First-principles data

| Crystal | Symmetry | System | Theory | Remark | Result |
|---|---|---|---|---|---|
| amorphous In-Ga oxide (In:Ga = 2:1) | - | In atom (with a share of the trapped electrons; neighbours O at 2.09, 2.11, 2.14 and 2.45 Å; nearest metal In at 2.81 Å; 3.11 Å from the defect) at interstitial H (charge -1; as a hydroxyl; nearest metals Ga at 2.4 Å, In at 2.6 Å, Ga at 2.8 Å, In at 3.0 Å and In at 3.1 Å) | LAK ΔSCF on r2SCAN geometries | not checked against measurements; a learned potential made the glass; metals trap two of the electrons, and in HSE06 such forms are almost never as stable as charge +1; without the cell's charged background, about 0.2 eV higher per unit of positive charge | E_B(In 3d) − ⟨E_B(In 3d, defect-free film)⟩ -0.35 eV |
| tetragonal Ir1 O2 | P42/mnm | interstitial B (B_i) diffusion, in the fastest direction, along [001], under 1 bar each of B2H6 and H2, as if the solution stayed dilute and no compound formed | r2SCAN + harmonic transition-state theory | not checked against measurements; beyond the dilute limit, so only a formal value | common logarithm of the permeability coefficient in atoms per metre per second at 100 °C 15.1; common logarithm of the permeability coefficient in atoms per metre per second at 400 °C 20.7; common logarithm of the permeability coefficient in atoms per metre per second at 800 °C 23.4 |
| product complex of the gas-phase abstraction MoH2(EtCp)2 + OH → MoH2(cyclo[C(CHCH3)CHCHCHCH])(EtCp) + H2O | - | doublet | ωB97M-V//ωB97X-D3(BJ) | not checked against measurements | H_rel (298 K, separated reactants as zero) -137.0 kJ/mol |
| tetragonal B1 Mo1 | I41/amd | - | LAK | not checked against measurements | combined area of the spin-up and spin-down Fermi surfaces 29.4 Å⁻²; average carrier speed at the Fermi level 6.65 ×10⁵ m/s; g(E_F), electronic density of states per atom at the Fermi level 0.304 states/(eV atom) |